[vdW-DF2] BaPd in Cmcm, No. 63: volume = 34.3 Å³ per atom